NbPd14Au (space group P4/mmm), neutral Pd vacancy (site 1 of 5), 32-atom cell
functional: mBEEF
density of electronic states g(E) within roughly 0.4 eV on either side of the Fermi level: 1.041 states/eV per atom

Zn3S2Se (space group P31m), (10-10) surface, 17.3 Å film
functional: DFT-HSE06
surface energy σ: 0.4 J/m2

(110)-oriented Al3NiPtRh surface (space group No. 99), t_film = 4.1 Å
functional: DFT-PBEsol
density of electronic states g(E) within roughly 0.2 eV on either side of the Fermi level: 0.683 states/eV per atom

Nb2C (space group Pnma)
functional: DFT-HSE06
elastic-constant Debye temperature TD: 583.2 K
experimental value: NbC0.5 (alloy, rhombic): Debye temperature = 662 K (calorimetric)

Ru2FeCrTa2 (space group No. 12)
functional: SevenNet-l3i5 (machine-learned potential)
atomic volume: 14 Å³/atom

(11-20)-oriented TiZr2HfN4 surface (space group No. 156), t_film = 6.2 Å
functional: DFT-HSE06
density of electronic states g(E) within roughly 0.2 eV on either side of the Fermi level: 0.346 states/eV per atom

(11-20)-oriented AgIr3Sc4 surface (space group No. 166), t_film = 11.4 Å
functional: DFT-HSE06
density of electronic states g(E) within roughly 0.2 eV on either side of the Fermi level: 0.480 states/eV per atom

InCu8Mg3 (space group No. 8), neutral V_Cu (site 6 of 6), 36-atom simulation cell, with respect to the elemental phases
functional: DFT-HSE06
remark: doubtful: it includes the strain energy of another functional's geometry
ΔEf: 0.9 eV

InSbGeTe4, Zn substituting for In in a sheet, 1 in 4
functional: DFT-PBEsol
remark: doubtful
vacuum work function: 4.8 eV

Fe2Si (space group No. 164), Sb_Si, substituted fraction x = 1/12
functional: BEEF-vdW
remark: doubtful: it includes the strain energy of another functional's geometry
substitutional energy: 2.5 eV

(100)-oriented NiIr2O6 surface (space group No. 136), t_film = 4.4 Å
functional: DFT-PBEsol
density of electronic states g(E) within roughly 0.2 eV on either side of the Fermi level: 0.603 states/eV per atom
near-EF spin polarization: -28.35 %
largest local magnetic moment (spin contribution): 0.266 Bohr magnetons

Zn5Ni4Ir (space group No. 123)
functional: DFT (LDA)
remark: doubtful: it includes the strain energy of another functional's geometry
enthalpy of formation: -0.3 eV atom⁻¹